Calculated properties

## NiPt in R-3m, No. 166, (11-20) slab, 9.5 Å slab
GGA-PBE results
net magnetization: 0.55 Bohr magnetons per atom

## SnSb2Te4 in R-3m, No. 166
r2SCAN+rVV10 results
theoretical smallest direct gap: 0.211 eV